Simulation summary

As2 Ge1 Sn1 Te4 Ti4 (space group I-42m, no. 121), at 3 GPa by rVV10 → density of states within about 0.4 eV of the Fermi level 0.600 states/eV per atom
NiIn2 intermetallic (space group Fm-3m, no. 225) by DFT-LDA (remark: doubtful: the k-mesh, or the interpolation on it, may be too coarse) → density of states within about 0.4 eV of the Fermi level 0.383 states/eV per atom